Simulation summary

Compound & Functional & Remark & Electron Schottky barrier [eV] & Hole Schottky barrier [eV] \\
\hline
Er5Si3/Ge(111) interface & r2SCAN with HSE06 band edges & 4f levels left out & 0.473 & 0.180 \\
Fm-3m Al(111)/R-3m RbLuO2(10-14) contact & r2SCAN+rVV10 with HSE06 band edges & this method failed a lab check: a barrier's change between two metals on one substrate & 1.79 & 3.38 \\
P2_1/c MoO2(10-1)/C2/m Ca3V2O8(100) contact & r2SCAN+rVV10 with HSE06 band edges & this method failed a lab check: a barrier's change between two metals on one substrate & 1.68 & 3.32 \\
Im-3m Ta(111)/R-3c Al2O3(0001) contact & r2SCAN+rVV10 with HSE06 band edges & this method failed a lab check: a barrier's change between two metals on one substrate & 3.61 & 4.58 \\